Simulation summary

Task: estimate the HSE06 ΔSCF on r²SCAN+rVV10 geometries result for a C atom (in a molecule with no bond to the surface; bonded to 3 F and C) of intact adsorbed CF3COOH on α-cristobalite SiO2(101) with 4.9 single silanols per nm² (coverage 0.61 per nm²) (remark: not checked against measurements).
Answer: C 1s core-electron binding energy shift (ΔCEBE) relative to C bound to 3 F and C in an isolated CF3COOH molecule -0.48 eV

Q: What does RPBE ΔSCF on r²SCAN+rVV10 geometries give for a C atom (in C2H5; bonded to 3 H and C; one of 2 alike) of the adsorbed product of the step ZnEt* → Zn* + Et* (earlier: ZnEt2 dissociates at its bond to Et) on pristine Ru(0001) (coverage 0.99 × 10¹⁴ cm⁻²) (remark: not checked against measurements; the product may have lower forms)?
A: The C 1s XPS chemical shift from C bound to 3 H and one C in gas-phase Zn(C2H5)2, with the work function of the surface before adsorption added is -0.80 eV.